Calculated properties

| Compound | System | Method | Remark | Result |
|---|---|---|---|---|
| reaction RuH* → Ru* + H* on Ru/Si-terminated CsCl-type RuSi(110) | - | RPBE//rev-vdW-DF2 | - | barrier height from the adsorbed reactant to the transition state 0.47 eV |
| CH₂NH* dissociation into CHNH* + H* on ScSi(010) (Sc/Si termination, c < a < b setting) | - | rev-vdW-DF2 | this method missed its lab check | barrier height from the adsorbed reactant to the transition state 0.73 eV; E_TS relative to the gas-phase reactant -1.02 eV |
| reaction SiH2I2* → SiHI2* + H* on Si-terminated CoSi2(111) precovered with 4.0 (Cp) per nm² | lateral cell area: 1.49 nm² | r2SCAN+rVV10//rev-vdW-DF2 | the same calculation in rev-vdW-DF2 missed its lab check on clean surfaces' barriers | barrier height from the adsorbed reactant to the transition state 0.95 eV; E_TS relative to the gas-phase reactant 0.37 eV |
| reaction TiCl* → Ti* + Cl* on Si-terminated C54-TiSi2(111) precovered with 8.8 Si per nm² | lateral cell area: 1.36 nm² | RPBE//rev-vdW-DF2 | - | barrier height from the adsorbed reactant to the transition state 1.06 eV; activation barrier for the back reaction starting from separately adsorbed products 0.22 eV; transition-state destabilization relative to the clean surface, both energies referenced to the gas (positive = less stable) -0.34 eV |
| CH₂CCHCCH_ad → CH₂CCHC_ad + CH_ad on NiSi(010) (Ni/Si-term., b < a < c) | - | r2SCAN+rVV10//rev-vdW-DF2 | the same calculation in rev-vdW-DF2 missed its lab check | barrier height from the adsorbed reactant to the transition state 1.68 eV; E_TS relative to the gas-phase reactant -3.37 eV |
| elementary step CH₃C(CH)NH₂* + * → CH₃C(C)NH₂* + H* on Rh(111) | - | optB88-vdW//rev-vdW-DF2 | the same calculation in rev-vdW-DF2 missed its lab check | barrier height from the adsorbed reactant to the transition state 0.47 eV |
| elementary step HCOOH* → HCOO* + H* on CH₂CHCH₂-covered Mo(110) with 2.7 preadsorbed CH₂CHCH₂ per nm² | lateral cell area: 1.12 nm² | optB88-vdW//rev-vdW-DF2 | the same calculation in rev-vdW-DF2 missed its lab check on clean surfaces' barriers; the barrier may be too high, as the path starts above the reactants' lowest state | barrier height from the adsorbed reactant to the transition state 0.58 eV; activation barrier for the back reaction starting from separately adsorbed products 1.99 eV; transition-state destabilization relative to the clean surface, both energies referenced to the gas (positive = less stable) 0.21 eV |
| reaction AlH2(EtCp)* → AlH2* + (EtCp)* on Al/Co-terminated CoAl(110) | - | optB88-vdW//rev-vdW-DF2 | the same calculation in rev-vdW-DF2 missed its lab check; the saddle has no imaginary mode on a rigid slab | barrier height from the adsorbed reactant to the transition state 0.58 eV; E_TS relative to the gas-phase reactant -3.06 eV |